DFT results

When LaHf3Bi5 (P-62m) (at 4.5 GPa) is calculated with RPBE, the density of states within about 0.2 eV of the Fermi level is 0.465 states/eV per atom.
We ran LDA on CdI2-type PtSe$_{2}$ and found that its density of states within about 0.2 eV of the Fermi level is 0.257 states/eV per atom and its mean Fermi velocity is 4.734 10⁵ m/s.